DFT results

[r2SCAN meta-GGA] Rh7Cr (Fm-3m, cubic): wavelength of the dip in reflectivity = 390 nm, dip reflectivity R_dip = 70 %
[r2SCAN+rVV10] La4AsSe3 (Cmmm): wavelength of the dip in reflectivity = 640 nm, dip reflectivity R_dip = 9 %
[r2SCAN meta-GGA] Au2HfAl (P63/mmc): wavelength of the dip in reflectivity = 450 nm, dip reflectivity R_dip = 42 %
[r2SCAN meta-GGA] IrFe7 (P4/mmm, tetragonal): wavelength of the dip in reflectivity = 420 nm, dip reflectivity R_dip = 49 %